Al-substituting Zn at the [001] symmetric tilt Σ5 (310) grain boundary in CsCl-type RhAl, solute on the Al site 1.3 Å away from the interface plane, boundary area of 0.84 nm² per solute atom by DFT-r2SCAN (remark: not checked against measurements) -> ΔE_seg from a substitutional site in bulk RhAl (negative = attractive) -0.12 eV